DFT results

[r2SCAN meta-GGA] wurtzite gallium nitride (P6_3mc), gallium-site zinc complexed with a fluorine interstitial, charge 0, C1 symmetry, local vibrational mode: the highest of 2, mainly a stretch of N-F (remark: the structure may be metastable in r2SCAN; may lie within the host's longitudinal optical band): isotopic shift in harmonic frequency on replacing ¹⁴N with ¹⁵N at a site 1.52 Å from the defect's F = -7.0 cm^-1
[r2SCAN meta-GGA] hafnia (Pca2_1), hafnium-site silicon complexed with a native oxygen interstitial, charge +1, C1 symmetry, local vibrational mode: the only one, mainly a stretch of O-O (remark: its lab check passed, but had no case like this): harmonic ¹⁶O → ¹⁸O isotope shift for the defect O atom = -30.8 cm^-1, change in harmonic vibrational wavenumber when one ¹⁶O located 1.34 Å from the defect's oxygen is replaced by ¹⁸O = -29.2 cm^-1
[r2SCAN meta-GGA] 4H-silicon carbide (P6_3mc), silicon-on-carbon antisite complexed with a silicon-on-carbon antisite, 4H polytype, charge 0, Cs symmetry, local vibrational mode: the 5th highest of 5, in a phonon gap (remark: its lab check passed, but had no case like this): isotopic shift Δν in the harmonic approximation (³⁰Si relative to ²⁸Si at the Si atom of the defect) = -5.2 cm^-1
[r2SCAN meta-GGA] zinc-blende SiGe, germanium-site phosphorus complexed with an oxygen interstitial, an ordered alloy, charge -1, C2v symmetry, local vibrational mode: the 6th highest of 8, in a phonon gap (remark: its lab check passed, but had no case like this): harmonic ¹⁶O → ¹⁸O isotope shift for the defect O atom = -3.3 cm^-1
[r2SCAN meta-GGA] wurtzite aluminum nitride, aluminum-site boron complexed with a native nitrogen interstitial, charge +3, Cs symmetry, local vibrational mode: the 5th highest of 5, mostly of atoms other than the defect's N and B, in a phonon gap (remark: its lab check passed, but had no case like this; the structure may be metastable in r2SCAN): change in harmonic wavenumber when the defect's boron-11 atom is replaced by boron-10 = 2.1 cm^-1
[r2SCAN meta-GGA] zinc-blende gallium phosphide (F-43m), gallium-site silicon complexed with phosphorus-site tellurium, charge 0, C3v symmetry, local vibrational mode: the highest of 3, 2-fold degenerate: isotopic shift Δν in the harmonic approximation (³⁰Si relative to ²⁸Si at the Si atom of the defect) = -7.4 cm^-1
[r2SCAN meta-GGA] MgO (Fm-3m), Ti on Mg's site next to interstitial H, charge 0, C3v symmetry, local vibrational mode: the 2nd highest of 2, 2-fold degenerate: change in harmonic wavenumber upon deuteration at the defect's H site = -432.9 cm^-1, harmonic H/D frequency ratio with the defect's H replaced by D = 1.386
[r2SCAN meta-GGA] monoclinic zirconium dioxide, oxygen-site nitrogen complexed with zirconium-site strontium, charge -1, at a 3-fold site of O, C1 symmetry, local vibrational mode: the only one, mainly a stretch of O-N (remark: its lab check passed, but had no case like this; may lie within the host's longitudinal optical band): harmonic wavenumber shift Δν for ¹⁵N-for-¹⁴N substitution at the defect's nitrogen atom = -15.7 cm^-1, change in harmonic vibrational frequency on ¹⁸O labelling of one ¹⁶O lying 1.52 Å from the N of the defect = -13.0 cm^-1
[r2SCAN meta-GGA] cubic aluminum arsenide, arsenic-site oxygen complexed with a hydrogen interstitial, charge +2, Cs symmetry, local vibrational mode: the 3rd highest of 7, a bend or wag of H across its bond to O: harmonic ¹⁶O → ¹⁸O isotope shift for the defect O atom = -5.2 cm^-1
[r2SCAN meta-GGA] germanium-I, substitutional silicon dopant complexed with a fluorine interstitial, at the measured lattice, charge -1, C3v symmetry, local vibrational mode: the highest of 2, mainly a stretch of Si-F (remark: the cell may be too small; may depend on the cell's size and k-points): isotopic shift Δν in the harmonic approximation (³⁰Si relative to ²⁸Si at the Si atom of the defect) = -5.7 cm^-1